[r2SCAN] Ni₃PdZn₄ (R3̄m, no. 166): electrons per atom (filled shells, Ni 3d) = 9.1, band centre from the Fermi level (filled shells, Ni 3d) = -1.82 eV, electrons per atom (filled shells, Pd 4d) = 9.6, band centre from the Fermi level (filled shells, Pd 4d) = -3.73 eV, electrons per atom (filled shells, Zn 3d) = 10, band centre from the Fermi level (filled shells, Zn 3d) = -7.49 eV
[r2SCAN] Hf₅Mn₄Pt (P4/mmm, no. 123): electrons per atom (filled shells, Hf 5d) = 3.1, band centre from the Fermi level (filled shells, Hf 5d) = -2.32 eV, electrons per atom (filled shells, Mn 3d) = 5.9, band centre from the Fermi level (filled shells, Mn 3d) = -1.83 eV, electrons per atom (filled shells, Pt 5d) = 8.9, band centre from the Fermi level (filled shells, Pt 5d) = -4.45 eV